First-principles data

- Mn at the Σ7 (321)[-111] symmetric tilt grain boundary in fcc Cu, substituting for Cu, 1.05 solute atoms per nm²: r²SCAN + Landauer transport (remark: this method missed its lab check on pure metals' clean boundaries; the functionals differ widely on the added resistance; what a magnetic solute adds depends strongly on the functional; may not be converged) specific resistance of one spin channel alone (spin up) 0.302 fΩ m², specific resistance of one spin channel alone (spin down) 0.344 fΩ m²
- Mn on the Ni site at the (011) twin boundary in MnP-type NiSi, 1.51 solute atoms per nm²: r²SCAN + Landauer transport (remark: this method missed its lab check on pure metals' clean boundaries; what a magnetic solute adds depends strongly on the functional; the functionals differ on the solute's moment; may not be converged) specific resistance of one spin channel alone (spin up) 3.88 fΩ m², specific resistance of one spin channel alone (spin down) 3.94 fΩ m²
- L10 TiAl(101) / 2.9 O atoms per nm² / L10 TiAl(101) junction, listed from the bottom up, close-packed rows parallel, the two leads aligned: LDA + Landauer transport (remark: the same calculation in r2SCAN missed its lab check on sharp joins of pure metals; an idealized interface; its magnetic state is unsure) specific resistance of one spin channel alone (spin up) 3.37 fΩ m², specific resistance of one spin channel alone (spin down) 3.37 fΩ m²
- cobalt incorporated on the ruthenium sublattice at the Σ5 (210) symmetric tilt grain boundary about [001] in CsCl-type RuAl, 2.51 solute atoms per nm²: r²SCAN + Landauer transport (remark: this method missed its lab check on pure metals' clean boundaries; the functionals differ widely on the added resistance; what a magnetic solute adds depends strongly on the functional; may not be converged; its magnetic state is unsure) specific resistance of one spin channel alone (spin up) 4.61 fΩ m², specific resistance of one spin channel alone (spin down) 4.04 fΩ m²